First-principles data

Compound	Case	Theory	Remark	Result
N occupying the oxygen site in a-InGaZnO₄	at an O site originally bonded to Ga at 1.81 Å, Zn at 2.00 Å, In at 2.10 Å, Fermi level at the conduction band minimum, against ½N2 and ½O2	HSE06	a learned potential made the glass; not checked against measurements, and a related check on crystals missed; a single hole may be bound too weakly; one site in one model	ΔEf (charge 0) 4.84 eV
Ir(CO)3 adsorbed on Ir(111)	-	r2SCAN+rVV10//rev-vdW-DF2	the same calculation in rev-vdW-DF2 missed its lab check	formation energy referenced to solid Ir and gas-phase CH₄, H₂O and H₂ 4.23 eV
CH₃CC on Al/Ir-terminated IrAl(110)	-	optB88-vdW//rev-vdW-DF2	the same calculation in rev-vdW-DF2 missed its lab check	energy of formation from CH₄(g) and H₂(g) 3.33 eV
cyclo[CH(SiH2)CHCHCHCH] adsorbed on Si-terminated IrSi(011) (axes b < a < c)	-	rev-vdW-DF2	this method missed its lab check	energy of formation from SiH₄(g), CH₄(g) and H₂(g) 3.23 eV
titanium–CH₃CH(CH₃)O fragment on the Al-terminated Al₃Ti(110) surface	-	optB88-vdW//rev-vdW-DF2	the same calculation in rev-vdW-DF2 missed its lab check	formation energy referenced to solid Ti and gas-phase CH₄, H₂O and H₂ 0.60 eV
Al(CH₂CHCH₂)(CH₃) on Al/Co-terminated CoAl(110)	-	optB88-vdW//rev-vdW-DF2	the same calculation in rev-vdW-DF2 missed its lab check	formation energy with Al(s), CH₄(g) and H₂(g) as reference states 1.27 eV
CH3NCH adsorbed on Al/Sc-terminated Al3Sc(111)	-	r2SCAN+rVV10//rev-vdW-DF2	the same calculation in rev-vdW-DF2 missed its lab check	energy of formation from CH₄(g), NH₃(g) and H₂(g) 1.89 eV
NiCp adsorbed on Ni/Si-terminated NiSi(010) (axes b < a < c)	-	RPBE//rev-vdW-DF2	the same calculation in rev-vdW-DF2 missed its lab check	formation energy with Ni(s), CH₄(g) and H₂(g) as reference states 5.57 eV
Ru(Me-amd)(CO) adsorbed on Ru(10-15)	Me-amd: N,N'-dimethylacetamidinate	r2SCAN+rVV10//rev-vdW-DF2	the same calculation in rev-vdW-DF2 missed its lab check	E_f [Ru(s)/CH₄(g)/NH₃(g)/H₂O(g)/H₂(g) references] 3.72 eV
CH3C adsorbed on Si-terminated Mo5Si3(110)	-	optB88-vdW//rev-vdW-DF2	the same calculation in rev-vdW-DF2 missed its lab check	energy of formation from CH₄(g) and H₂(g) 1.36 eV
Mo(C₂H₄)Cl₃/Mo(110) adsorption system	-	RPBE//rev-vdW-DF2	the same calculation in rev-vdW-DF2 missed its lab check	formation energy referenced to solid Mo and gas-phase CH₄, HCl and H₂ -1.38 eV
P2 adspecies on the Si termination of tetragonal WSi₂(112)	-	rev-vdW-DF2	this method missed its lab check; the surface itself rearranges	energy of formation from PH₃(g) and H₂(g) -1.99 eV